According to r2SCAN, ordered W$_{0.5}$Mo$_{0.5}$Re (space group #225) has a ΔH$_f$ of 0.07 eV per atom. According to r2SCAN, Co$_2$RhSn$_2$ (space group #26) has a maximum magnetic moment on an individual atom of 1.61 μ_B, a magnetization of 0.00 T, a Fermi-level spin polarization magnitude of 0.0 % and an energetic preference for ferromagnetism over the lowest-lying alternative ordering of -42 meV per magnetic atom. At the HSE06 level, Ca$_2$TiGeO$_6$ (space group #87) shows an atomic volume of 10.7 Å^3/atom. According to HSE06, SrCaAs (space group I4/mmm) has a calculated min. direct gap of 0.65 eV.